Computed values

PET-OMat-S (machine-learned potential) gives NiAlP in F-43m (remark: without LO-TO splitting) a highest zone-center phonon frequency of 305 cm-1.
PBEsol predicts that MgHf2Sn in P4/mmm (remark: without LO-TO splitting) has a highest zone-center phonon frequency of 267 cm-1.
MACE-MPA-0 (machine-learned potential) predicts that monoclinic NaCrTiS4 (sodium chromium titanium sulfide) in No. 8 (at p = 2.5 GPa) (remark: without LO-TO splitting) has a highest zone-center phonon frequency of 362 cm-1.
HSE06+D3(BJ) predicts that monoclinic ZrSnS2Te2 in No. 8 (remark: without LO-TO splitting) has a highest zone-center phonon frequency of 331 cm-1.